Simulation summary

We ran HSE06+D3(BJ) on an O vacancy near the interface of amorphous HfO2 on monolayer WS2 (3.2 Å into the amorphous HfO2 from interface 1, at a site bonded to 3 Hf) (remark: one site in one model) and found that its M$_{tot}$ (spin) for charge state 0 is 0.00 μB and its R$_{min}$(Hf-Hf) across the vacancy (charge 0) is 3.15 Å.
When interstitial H near the interface of pseudomorphic Al0.25Ga0.75N on GaN(0001) (5.3 Å into the GaN from interface 1, the Ga face, (0001), of GaN against Al0.25Ga0.75N, bonded to 1 N at charge +1, bonded to 3 Ga at charge -1) is calculated with HSE (remark: one site in one model), the M$_{tot}$ (spin) for charge state -1 is 0.00 μB, the d(H–Ga), shortest bond of the H atom, q = -1 is 1.832 Å and the q$_{IAO}$(H), charge state -1 is -0.25 e.
We ran HSE on a germanium dangling bond back-bonded to three germanium atoms near the interface of GeO$_{2}$ with Ge(001) (model #2) (at a depth of 0.0 Å in the Ge from interface 2) (remark: one site in one model) and found that its M$_{tot}$ (spin) for charge state +1 is 0.00 μB, its shortest interatomic distance from the Ge atom to a bonded neighbor, Ge, charge state +1 is 2.44 Å and its q$_{IAO}$(Ge), charge state +1 is 0.16 e.
We ran HSE on a single O atom adsorbed on the Se side of free-standing 2H Janus MoSSe monolayer (remark: such sites, shapes and spins missed their lab check) and found that its net spin polarization N_↑ − N_↓ in the 0 charge state is 0.0 μB, its separation between the O atom and its closest neighbour, Se, for q = 0 is 1.64 Å, its height of oxygen above the surface atomic plane of the 2D layer (charge state 0) is 1.50 Å, its Bader charge of O for the defect in charge state 0 is -0.99 e, its net spin polarization N_↑ − N_↓ in the -1 charge state is 1 μB and its separation between the O atom and its closest neighbour, Se, for q = -1 is 1.69 Å.
When interstitial H near the strained-Si$_{0.5}$Ge$_{0.5}$/Si(001) interface (pseudomorphic) (distance from interface 1 7.4 Å into Si$_{0.5}$Ge$_{0.5}$, charge +1 structure bonded to 1 Ge + 1 Si, charge -1 structure bonded to 1 Si) is calculated with HSE (remark: one site in one model), the M$_{tot}$ (spin) for charge state -1 is 0.00 μB, the d(H–Si), shortest bond of the H atom, q = -1 is 1.645 Å and the q$_{IAO}$(H), charge state -1 is -0.22 e.
When an O vacancy with added 2 H near the interface of HfO2 on Si(001) (0.3 Å into the amorphous HfO2 from interface 1, the upper (001) face of Si against HfO2) is calculated with HSE (remark: one site in one model; the passivant doesn't stay bonded at the defect; its depth differs with its charge), the M$_{tot}$ (spin) for charge state +3 is 1 μB and the maximum Hirshfeld spin moment on a single atom (Si), charge state +3 is 0.52 μB.
When Mg on Sn's site in free-standing monolayer 1T-SnS2 is calculated with HSE (remark: such sites, shapes and spins missed their lab check), the net spin polarization N_↑ − N_↓ in the +2 charge state is 0.0 μB, the separation between the Mg atom and its closest neighbour, S, for q = +2 is 2.44 Å, the Bader charge of Mg for the defect in charge state +2 is 1.68 e, the net spin polarization N_↑ − N_↓ in the +1 charge state is 1 μB, the separation between the Mg atom and its closest neighbour, S, for q = +1 is 2.46 Å and the Bader charge of Mg for the defect in charge state +1 is 1.67 e.
When near-interface H interstitial in SiO$_{2}$/Si(110) (3.4 Å on the Si side of interface 2, coordinated by 2 Si at charge +1 and by 1 Si at charge -1) is calculated with HSE (remark: one site in one model; its depth differs with its charge), the M$_{tot}$ (spin) for charge state +1 is 0.00 μB, the d(H–Si), shortest bond of the H atom, q = +1 is 1.599 Å and the q$_{IAO}$(H), charge state +1 is -0.14 e.
When interstitial H near the SiO$_{2}$/Si$_{0.75}$Ge$_{0.25}$(110) interface, with the Si$_{0.75}$Ge$_{0.25}$ strained to Si (0.6 Å into the Si$_{0.75}$Ge$_{0.25}$ from interface 2, 2 Si neighbours at charge +1, 1 Si at charge -1) is calculated with HSE (remark: one site in one model), the M$_{tot}$ (spin) for charge state +1 is 0.00 μB, the d(H–Si), shortest bond of the H atom, q = +1 is 1.598 Å and the q$_{IAO}$(H), charge state +1 is -0.14 e.
We ran HSE on an adatom of Li on free-standing monolayer h-BN (remark: such sites, shapes and spins missed their lab check) and found that its net spin polarization N_↑ − N_↓ in the +1 charge state is 0.0 μB, its separation between the Li atom and its closest neighbour, N, for q = +1 is 2.20 Å, its Bader charge of Li for the defect in charge state +1 is 0.92 e, its net spin polarization N_↑ − N_↓ in the 0 charge state is 1 μB, its separation between the Li atom and its closest neighbour, N, for q = 0 is 4.18 Å and its Bader charge of Li for the defect in charge state 0 is 0.05 e.
We ran rev-vdW-DF2 on r²SCAN+rVV10 geometries on a lone C atom on a substrate-free monolayer of hexagonal BN with one vacant B site (where the atom lands) and found that its magnetic moment from the integrated net spin density is 1 μB.
When a •Si≡C3 center with Cl added close to the SiO$_{2}$/4H-SiC{0001} interface (at a depth of 0.8 Å in 4H-SiC, measured from interface 1 between its Si face (0001) and SiO$_{2}$) is calculated with HSE (remark: one site in one model), the M$_{tot}$ (spin) for charge state 0 is 0.00 μB, the d(Cl–Si), shortest bond of the Cl atom, q = 0 is 2.056 Å and the q$_{IAO}$(Cl), charge state 0 is -0.22 e.
We ran HSE on an O vacancy near the interface of amorphous HfO2 on amorphous InGaZn4O7 (5.4 Å into the amorphous HfO2 from interface 1, at a site bonded to 3 Hf) (remark: one site in one model) and found that its M$_{tot}$ (spin) for charge state 0 is 0.00 μB and its R$_{min}$(Hf-Hf) across the vacancy (charge 0) is 3.31 Å.
When O on As's site with added H near the interface of Al2O3 on As-terminated In0.5Ga0.5As(001) (4.4 Å into the In0.5Ga0.5As from interface 1, the upper As-terminated (001) face of In0.5Ga0.5As against Al2O3) is calculated with HSE (remark: one site in one model; its depth differs with its charge), the M$_{tot}$ (spin) for charge state +2 is 0.00 μB.
We ran HSE on an O vacancy near the interface of amorphous SiO2 on amorphous InGaZnO4 (2.2 Å into the amorphous InGaZnO4 from interface 2, at a site bonded to 1 Ga + 2 Zn) (remark: one site in one model) and found that its M$_{tot}$ (spin) for charge state 0 is 0.00 μB and its R$_{min}$(Zn-Zn) across the vacancy (charge 0) is 2.59 Å.
We ran HSE on an O vacancy with added S near the interface of amorphous HfO2 on amorphous InGaZnO4 (0.8 Å into the amorphous InGaZnO4 from interface 1) (remark: one site in one model; the passivant doesn't stay bonded at the defect) and found that its M$_{tot}$ (spin) for charge state +4 is 0.00 μB, its d(S–O), shortest bond of the S atom, q = +4 is 1.595 Å and its q$_{IAO}$(S), charge state +4 is 0.77 e.
We ran HSE on an N(Si)2 dangling-bond defect near the Si(001)/Si$_{2}$N$_{2}$O interface (d$_{int}$ = 4.6 Å (in a-Si$_{2}$N$_{2}$O, from interface #1)) (remark: one site in one model) and found that its M$_{tot}$ (spin) for charge state -1 is 0.00 μB, its d(N–Si), shortest bond of the N atom, q = -1 is 1.631 Å and its q$_{IAO}$(N), charge state -1 is -1.20 e.
We ran HSE on V_O with 2 added H near the a-HfO$_{2}$/a-In$_{3}$GaZn$_{2}$O$_{8}$ interface (d$_{int}$ = 0.5 Å (in a-In$_{3}$GaZn$_{2}$O$_{8}$, from interface #1)) (remark: one site in one model) and found that its M$_{tot}$ (spin) for charge state +2 is 0.00 μB.
When a Ga vacancy near the interface of Al2O3 on GaN(0001) (GaN (000-1) N-face against Al$_{2}$O$_{3}$, interface 2, 1.6 Å into GaN, site bonded to 4 N) is calculated with HSE (remark: one site in one model; the defect moves or rebonds away from this site), the M$_{tot}$ (spin) for charge state +3 is 0.00 μB and the R$_{min}$(N-N) across the vacancy (charge +3) is 1.27 Å.
We ran HSE on Se-substitutional H in freestanding ML InSe (remark: such sites, shapes and spins missed their lab check) and found that its net spin polarization N_↑ − N_↓ in the -1 charge state is 0.0 μB, its separation between the H atom and its closest neighbour, In, for q = -1 is 1.77 Å and its Bader charge of H for the defect in charge state -1 is -0.41 e.
When a lone P atom on a substrate-free monolayer of hexagonal BN with one vacant N site (relaxed defect has out-of-plane asymmetry, one face labeled upper, at the transition state for passing through it) is calculated with r²SCAN+rVV10, the magnetic moment from the integrated net spin density is 0.00 μB.
We ran HSE on Ti substitutional at the S site of freestanding single-layer 2H-MoS$_{2}$ (remark: such sites, shapes and spins missed their lab check) and found that its net spin polarization N_↑ − N_↓ in the -1 charge state is 1 μB, its separation between the Ti atom and its closest neighbour, Mo, for q = -1 is 2.64 Å and its Bader charge of Ti for the defect in charge state -1 is 1.17 e.
We ran HSE on In substitutional at the W site of freestanding single-layer 2H-WSe$_{2}$ (remark: the spin is unsure; such sites, shapes and spins missed their lab check) and found that its net spin polarization N_↑ − N_↓ in the +1 charge state is 2 μB, its net spin polarization N_↑ − N_↓ in the 0 charge state is 3 μB and its net spin polarization N_↑ − N_↓ in the -1 charge state is 2 μB.
We ran HSE on an O vacancy with added NH near the a-Al$_{2}$O$_{3}$/a-In$_{3}$GaZn$_{2}$O$_{8}$ interface (d$_{int}$ = 0.4 Å (in a-Al$_{2}$O$_{3}$, from interface #1)) (remark: one site in one model) and found that its M$_{tot}$ (spin) for charge state 0 is 0.00 μB.
We ran HSE on a Si vacancy near the interface of Si3N4 on Si(001) (5.5 Å into the Si from interface 2, at a site bonded to 4 Si) (remark: one site in one model) and found that its M$_{tot}$ (spin) for charge state 0 is 0.00 μB and its R$_{min}$(Si-Si) across the vacancy (charge 0) is 2.65 Å.
When near-interfacial V_O defect with one H atom added, a-Al$_{2}$O$_{3}$ on a-InGaZnO$_{4}$ (d$_{int}$ = 0.4 Å (in a-Al$_{2}$O$_{3}$, from interface #2)) is calculated with HSE (remark: one site in one model; the passivant doesn't stay bonded at the defect), the M$_{tot}$ (spin) for charge state +3 is 0.00 μB, the d(H–O), shortest bond of the H atom, q = +3 is 0.966 Å and the q$_{IAO}$(H), charge state +3 is 0.39 e.
When an added ruthenium atom in amorphous SiOₓ at x = 1.5 (defect charge 0, ensemble average over cells) is calculated with r²SCAN (remark: the glass is a bond-switching model; an electronic state is unsure), the total magnetic moment at the transition state of migration is 1 μB, the closest-atom distance from Ru in the transition-state configuration for migration is 2.15 Å and the saddle-point strain energy of the amorphous network during migration is 1.65 eV.
When Pt_ad on free-standing ML phosphorene is calculated with HSE (remark: such sites, shapes and spins missed their lab check), the net spin polarization N_↑ − N_↓ in the 0 charge state is 0.0 μB, the separation between the Pt atom and its closest neighbour, P, for q = 0 is 2.20 Å, the height of platinum above the surface atomic plane of the 2D layer (charge state 0) is 1.12 Å, the Bader charge of Pt for the defect in charge state 0 is -0.33 e, the net spin polarization N_↑ − N_↓ in the -1 charge state is 1 μB and the separation between the Pt atom and its closest neighbour, P, for q = -1 is 2.28 Å.
When oxygen vacancy near the a-ZrO$_{2}$/a-Al$_{2}$O$_{3}$ interface (layer: amorphous ZrO$_{2}$, distance from interface 2: 1.7 Å, bonded atoms: 1 Al + 2 Zr) is calculated with HSE (remark: one site in one model), the M$_{tot}$ (spin) for charge state +2 is 0.00 μB and the d$_{min}$(Al-Zr) across the vacancy, q = +2 is 3.39 Å.
When an O vacancy with added N near the interface of amorphous Al2O3 on amorphous InGaZn4O7 (0.1 Å into the amorphous Al2O3 from interface 1) is calculated with HSE (remark: one site in one model), the M$_{tot}$ (spin) for charge state 0 is 1 μB, the d(N–Al), shortest bond of the N atom, q = 0 is 1.92 Å, the q$_{IAO}$(N), charge state 0 is -1.06 e and the maximum Hirshfeld spin moment on a single atom (N), charge state 0 is 0.69 μB.
When an O vacancy near the o-Hf$_{0.5}$Zr$_{0.5}$O$_{2}$(100)/a-SiO$_{2}$ interface (interface 2 + 1.8 Å into o-Hf$_{0.5}$Zr$_{0.5}$O$_{2}$, 1 hafnium + 2 zirconium neighbours) is calculated with HSE (remark: one site in one model), the M$_{tot}$ (spin) for charge state +1 is 1 μB, the R$_{min}$(Zr-Zr) across the vacancy (charge +1) is 3.46 Å and the maximum Hirshfeld spin moment on a single atom (Zr), charge state +1 is 0.28 μB.
When missing N atom near the interface of a SiO$_{2}$ film on GaN(1-100) (4.4 Å deep in GaN, measured from interface 2, 4-fold coordinated by Ga) is calculated with HSE (remark: one site in one model), the M$_{tot}$ (spin) for charge state -1 is 0.00 μB and the R$_{min}$(Ga-Ga) across the vacancy (charge -1) is 2.62 Å.